According to r2SCAN+rVV10, H2O2 adsorbed on α-cristobalite SiO2(101) with 2.4 OSiMe3 and 2.4 OH per nm² (coverage 0.61 per nm², intact) (remark: one of several forms of this termination; at best metastable, as a reacted form is lower in r2SCAN+rVV10) has a net QTAIM charge of the adsorbate of -0.03 e and a VL shift upon adsorption of 0.16 eV.